Simulation summary

r2SCAN predicts that Ta4CrMn3 (P4/mmm) has a mean Bader atomic volume of tantalum of 14.9 Å3, a mean Bader atomic volume of chromium of 13.1 Å3 and a mean Bader atomic volume of manganese of 13.8 Å3.
r2SCAN gives cubic perovskite O3SrZr an elastic constant C11 of 342 GPa, an elastic constant C12 of 78.6 GPa and an elastic constant C44 of 79.7 GPa.
r2SCAN predicts that orthorhombic Co2MoZn2 (Cmmm) (remark: elastically unstable) has an elastic constant C44 of -117 GPa, an elastic constant C55 of 66.5 GPa and an elastic constant C66 of 97.3 GPa.
r2SCAN gives tetragonal Al2FeHf2Ir2Ni (P-4m2) a bulk elastic modulus of 193 GPa.
r²SCAN+rVV10 gives rhombohedral Pt2Te3 (R-3c) a CIELAB lightness L* of 78, a redness (a*) of -5, a yellowness (b*) of 1 and a chroma in the CIE L*a*b* colour space of 5.
r²SCAN+rVV10 gives tetragonal BiBr6Cs3 (P4_2/m) an electron density-of-states effective mass of 0.88 m_0, an effective conduction band density of states (300 K) of 2.1e+19 cm⁻³, an energy offset of the second conduction band from the first of 0.09 eV, a hole effective mass of 5.6 m_0, a DOS effective mass m*_DOS (holes) of 9.2 m_0 and a NV (300 K) of 7e+20 cm⁻³.
r2SCAN predicts that monoclinic Ag2LiNpSe4 (P2/m) has an absolute local spin moment on Np including SOC of 2.74 μ_B, an absolute local spin moment on Se including SOC of 0.14 μ_B and a net spin magnetic moment including spin–orbit interaction of 2.16 μB per formula unit.
r2SCAN gives MgPt5Sn (P4/mmm) a density of states at the Fermi level with spin-orbit coupling of 0.63 per eV per atom.